DFT results

At the scalar-relativistic Hartree-Fock level, a two-atom system of uncharged Ti and I in free space (lowest state found, referenced to the free atoms) (remark: not checked against measurements) shows a pair potential V(r) at r = 0.25 Å of 11763.0 eV, a pair potential V(r) at r = 0.3 Å of 7571.1 eV, a pair potential V(r) at r = 0.35 Å of 5117.7 eV, a pair potential V(r) at r = 0.4 Å of 3602.9 eV, a pair potential V(r) at r = 0.45 Å of 2625.0 eV and a pair potential V(r) at r = 0.5 Å of 1948.8 eV. At the scalar-relativistic LDA level, an isolated pair of neutral C and Ni atoms (lowest electronic state found, relative to the separate atoms) (remark: not checked against measurements) shows a pair potential V(r) at r = 0.35 Å of 940.9 eV, a pair potential V(r) at r = 0.4 Å of 672.0 eV, a pair potential V(r) at r = 0.45 Å of 484.4 eV, a pair potential V(r) at r = 0.5 Å of 348.0 eV, a pair potential V(r) at r = 0.6 Å of 176.9 eV and a pair potential V(r) at r = 0.7 Å of 91.54 eV. At the scalar-relativistic CCSD(T) level, a two-atom system of uncharged Ni and Sr in free space (lowest state found, referenced to the free atoms) (remark: not checked against measurements) shows a pair potential V(r) at r = 0.35 Å of 4690.9 eV, a pair potential V(r) at r = 0.4 Å of 3261.1 eV, a pair potential V(r) at r = 0.45 Å of 2342.8 eV, a pair potential V(r) at r = 0.5 Å of 1707.2 eV, a pair potential V(r) at r = 0.6 Å of 961.7 eV and a pair potential V(r) at r = 0.7 Å of 540.6 eV. At the scalar-relativistic PBE0 level, a two-atom system of uncharged Br and Nb in free space (lowest state found, referenced to the free atoms) (remark: not checked against measurements) shows a pair potential V(r) at r = 0.3 Å of 9032.5 eV, a pair potential V(r) at r = 0.35 Å of 6034.5 eV, a pair potential V(r) at r = 0.4 Å of 4199.3 eV, a pair potential V(r) at r = 0.45 Å of 3053.6 eV, a pair potential V(r) at r = 0.5 Å of 2220.2 eV and a pair potential V(r) at r = 0.6 Å of 1183.0 eV. According to scalar-relativistic r2SCAN, a two-atom system of uncharged C and Pt in free space (lowest state found, referenced to the free atoms) (remark: not checked against measurements) has a pair potential V(r) at r = 0.5 Å of 722.9 eV, a pair potential V(r) at r = 0.6 Å of 403.6 eV and a pair potential V(r) at r = 0.7 Å of 226.6 eV. According to scalar-relativistic MP2, an isolated pair of neutral Mn and Rh atoms (lowest electronic state found, relative to the separate atoms) (remark: not checked against measurements; less sure, as one determinant describes the pair poorly; far from CCSD(T), as second order isn't enough) has a pair potential V(r) at r = 1.5 Å of 3.259 eV. According to scalar-relativistic PBE0, a two-atom system of uncharged He and Ta in free space (lowest state found, referenced to the free atoms) (remark: not checked against measurements; lacks spin-orbit coupling, which matters here) has a pair potential V(r) at r = 2 Å of 0.446 eV, a pair potential V(r) at r = 2.2 Å of 0.325 eV, a pair potential V(r) at r = 2.4 Å of 0.234 eV, a pair potential V(r) at r = 2.6 Å of 0.161 eV, a pair potential V(r) at r = 2.8 Å of 0.105 eV and a pair potential V(r) at r = 3 Å of 0.065 eV. At the scalar-relativistic MP2 level, a two-atom system of uncharged Ga and Pt in free space (lowest state found, referenced to the free atoms) (remark: not checked against measurements; lacks spin-orbit coupling, which matters here) shows a pair potential V(r) at r = 1 Å of 185.5 eV, a pair potential V(r) at r = 1.1 Å of 116.0 eV, a pair potential V(r) at r = 1.2 Å of 71.33 eV, a pair potential V(r) at r = 1.3 Å of 43.11 eV, a pair potential V(r) at r = 1.4 Å of 25.14 eV and a pair potential V(r) at r = 1.5 Å of 13.66 eV. According to scalar-relativistic CCSD(T), a two-atom system of uncharged Ar and Pt in free space (lowest state found, referenced to the free atoms) (remark: not checked against measurements; lacks spin-orbit coupling, which matters here) has a pair potential V(r) at r = 1 Å of 142.2 eV, a pair potential V(r) at r = 1.1 Å of 89.78 eV, a pair potential V(r) at r = 1.2 Å of 57.37 eV, a pair potential V(r) at r = 1.3 Å of 36.67 eV, a pair potential V(r) at r = 1.4 Å of 23.21 eV and a pair potential V(r) at r = 1.5 Å of 14.41 eV. According to scalar-relativistic CCSD(T), a two-atom system of uncharged H and Sr in free space (lowest state found, referenced to the free atoms) (remark: not checked against measurements) has a pair potential V(r) at r = 1.3 Å of 3.280 eV, a pair potential V(r) at r = 1.4 Å of 1.745 eV, a pair potential V(r) at r = 1.5 Å of 0.610 eV and a pair potential V(r) at r = 1.6 Å of -0.217 eV. At the scalar-relativistic CCSD(T) level, a two-atom system of uncharged Ba and Pt in free space (lowest state found, referenced to the free atoms) (remark: not checked against measurements) shows a pair potential V(r) at r = 0.45 Å of 6357.8 eV, a pair potential V(r) at r = 0.5 Å of 4601.0 eV, a pair potential V(r) at r = 0.6 Å of 2561.0 eV, a pair potential V(r) at r = 0.7 Å of 1477.4 eV, a pair potential V(r) at r = 0.9 Å of 552.6 eV and a pair potential V(r) at r = 1 Å of 344.1 eV. At the scalar-relativistic ωB97M-V level, an isolated pair of neutral V and Re atoms (lowest electronic state found, relative to the separate atoms) (remark: not checked against measurements) shows a pair potential V(r) at r = 0.3 Å of 9600.9 eV, a pair potential V(r) at r = 0.35 Å of 6403.7 eV, a pair potential V(r) at r = 0.4 Å of 4362.4 eV, a pair potential V(r) at r = 0.45 Å of 3043.1 eV, a pair potential V(r) at r = 0.5 Å of 2180.1 eV and a pair potential V(r) at r = 0.6 Å of 1186.8 eV. At the scalar-relativistic PBE0 level, a two-atom system of uncharged Se and La in free space (lowest state found, referenced to the free atoms) (remark: not checked against measurements) shows a pair potential V(r) at r = 0.7 Å of 913.4 eV, a pair potential V(r) at r = 0.8 Å of 549.4 eV, a pair potential V(r) at r = 0.9 Å of 344.7 eV, a pair potential V(r) at r = 1 Å of 226.2 eV, a pair potential V(r) at r = 1.1 Å of 152.4 eV and a pair potential V(r) at r = 1.2 Å of 103.2 eV. According to scalar-relativistic Hartree-Fock, a pair of neutral Ir atoms in vacuum (lowest state found, referenced to the free atoms) (remark: not checked against measurements; lacks spin-orbit coupling, which matters here) has a pair potential V(r) at r = 1.1 Å of 189.5 eV, a pair potential V(r) at r = 1.2 Å of 116.1 eV, a pair potential V(r) at r = 1.3 Å of 71.31 eV, a pair potential V(r) at r = 1.4 Å of 43.97 eV, a pair potential V(r) at r = 1.5 Å of 27.40 eV and a pair potential V(r) at r = 1.6 Å of 17.31 eV. According to scalar-relativistic CCSD(T), a two-atom system of uncharged Ni and W in free space (lowest state found, referenced to the free atoms) (remark: not checked against measurements; lacks spin-orbit coupling, which matters here) has a pair potential V(r) at r = 1.3 Å of 27.35 eV, a pair potential V(r) at r = 1.4 Å of 15.56 eV, a pair potential V(r) at r = 1.5 Å of 8.516 eV and a pair potential V(r) at r = 1.8 Å of 0.429 eV. According to scalar-relativistic ωB97M-V, a two-atom system of uncharged Kr and W in free space (lowest state found, referenced to the free atoms) (remark: not checked against measurements; lacks spin-orbit coupling, which matters here) has a pair potential V(r) at r = 1.8 Å of 8.604 eV, a pair potential V(r) at r = 2 Å of 3.818 eV, a pair potential V(r) at r = 2.2 Å of 1.749 eV, a pair potential V(r) at r = 2.4 Å of 0.895 eV, a pair potential V(r) at r = 2.6 Å of 0.541 eV and a pair potential V(r) at r = 2.8 Å of 0.286 eV.